Simulation summary

formula & space group & method & volume [Å³/atom] \\
\hline
KCuH$_{2}$ & R$\bar{3}$m & r2SCAN+rVV10 & 19.7 \\